DFT results

Ga1 Ni1 Ta1 in F4̄3m, +2% biaxial (001) strain at constant perpendicular cell length / r2SCAN / calculated minimum direct band gap: 0.473 eV
PdPtAu2Cu2In2 in C222 / r2SCAN / D(E) averaged from about 0.4 eV below to about 0.4 eV above EF: 0.327 states/eV per atom / VRH shear modulus G: 29.41 GPa / Young's modulus (Voigt–Reuss–Hill average): 82.92 GPa / highest Γ-point phonon frequency of the simulation cell: 188.9 cm⁻¹ / mixing enthalpy with respect to I4̄m2 PtAuCuIn and I4̄m2 PdAuCuIn: 1.709 meV per atom / polycrystalline Poisson's ratio ν (Hill average): 0.410
CaSiN2 in I-42d / PET-OMat-S+D3(BJ) (machine-learned potential) / enthalpy of formation: -1.44 eV atom⁻¹
Ti1 W1 in Amm2 / MS-B86bl / D(E) averaged from about 0.2 eV below to about 0.2 eV above EF: 1.073 states/eV per atom